First-principles data

With PBEsol+DMFT, we obtain for a neutral Al-on-Ga antisite defect in monoclinic Fe6Ga2Al in C2/m (27-atom cell) a largest paramagnetic-state d-shell local moment at long times of 1.748 μB and a max. instantaneous d moment of 2.322 μB.
Calculations on the (100) surface of Pb2FeTaO6 in I4/m (5.6 Å film) with PBEsol+DMFT (remark: not the ground state) yield a largest paramagnetic-state d-shell local moment at long times of 4.660 μB and a max. instantaneous d moment of 4.692 μB.
Calculations on a neutral Pt-on-Mg antisite defect in tetragonal Mg2Pt9Ni in P4/mmm (48-atom cell) with PBEsol+DMFT yield a largest paramagnetic-state d-shell local moment at long times of 0.481 μB and a max. instantaneous d moment of 1.056 μB.
Calculations on VFeSb in P63/mmc with PBEsol+DMFT yield a largest paramagnetic-state d-shell local moment at long times of 0.660 μB, a max. instantaneous d moment of 2.022 μB and a mass enhancement m*/m of 1.694.
With PBEsol+DMFT, we obtain for the orthorhombic BaVN3(100) surface in Cmcm (6.4 Å film) a largest paramagnetic-state d-shell local moment at long times of 0.920 μB and a max. instantaneous d moment of 1.761 μB.
Calculations on cubic TiFe4Au in F-43m with PBEsol+DMFT yield a largest paramagnetic-state d-shell local moment at long times of 1.268 μB and a max. instantaneous d moment of 2.111 μB.
With PBEsol+DMFT, we obtain for monoclinic Ti2ZrMoSe6S2 in C2 a largest paramagnetic-state d-shell local moment at long times of 1.180 μB and a max. instantaneous d moment of 2.089 μB.
Calculations on a (111)-oriented slab of Cs2MnBr6 (about 12 Å thick (on the ordered crystal's own axes), with Rb for the outermost Cs) with PBEsol+DMFT yield a largest paramagnetic-state d-shell local moment at long times of 3.375 μB and a max. instantaneous d moment of 3.582 μB.
With PBEsol+DMFT, we obtain for trigonal CoPtCu4 in P-3m1 a largest paramagnetic-state d-shell local moment at long times of 1.279 μB, a max. instantaneous d moment of 1.805 μB and a mass enhancement m*/m of 3.179.
Calculations on a neutral Cr-on-Ti antisite defect in monoclinic AgCrTiS4 in P2/m (28-atom cell) with PBEsol+DMFT yield a largest paramagnetic-state d-shell local moment at long times of 3.022 μB and a max. instantaneous d moment of 3.265 μB.
With PBEsol+DMFT, we obtain for tetragonal Ni7SiAl8 in I4/mmm (close pair) a largest paramagnetic-state d-shell local moment at long times of 0.036 μB and a max. instantaneous d moment of 0.932 μB.
Calculations on a neutral Ge vacancy (6-fold site) in tetragonal SrNiGe3 in I4mm (25-atom cell) with PBEsol+DMFT yield a largest paramagnetic-state d-shell local moment at long times of 0.044 μB and a max. instantaneous d moment of 0.973 μB.
Calculations on monoclinic CsVSe2 in C2/c with PBEsol+DMFT yield a largest paramagnetic-state d-shell local moment at long times of 1.389 μB, a max. instantaneous d moment of 2.149 μB and a mass enhancement m*/m of 3.246.
With PBEsol+DMFT, we obtain for a Mn atom occupying a Co lattice site in rhombohedral AuCoS2 in R-3m (1 in 7) a largest paramagnetic-state d-shell local moment at long times of 3.385 μB and a max. instantaneous d moment of 3.579 μB.
With PBEsol+DMFT, we obtain for tetragonal Ti5NbCo4 in P4/mmm a largest paramagnetic-state d-shell local moment at long times of 0.503 μB, a max. instantaneous d moment of 1.761 μB and a mass enhancement m*/m of 1.596.
Calculations on S substituting for Ge (5-fold site) in Ru2Ge3 in P-4c2 (1 in 24) with PBEsol+DMFT yield a largest paramagnetic-state d-shell local moment at long times of 0.159 μB and a max. instantaneous d moment of 1.480 μB.